Simulation summary

[band alignment (HSE06, as a correction to r2SCAN+rVV10)] trigonal potassium tellurite(0001) surface [P-3], against: Si (remark: about 0.6 eV less on a face of like energy): HSE06 conduction-band discontinuity ΔE_C at the lowest-energy face with respect to silicon = 4.43 eV
[band alignment (HSE06, as a correction to r2SCAN+rVV10)] rhombohedral K4Bi2Si2O7(CO3)2(0001) surface [R-3m], against: Si (remark: the crystal distorts in a learned potential): HSE06 conduction-band discontinuity ΔE_C at the lowest-energy face with respect to silicon = 3.79 eV, VBO relative to Si (HSE06, lowest-energy facet, positive for a VBM below that of Si) = 0.19 eV, minimum band offset relative to silicon (HSE06) = 0.19 eV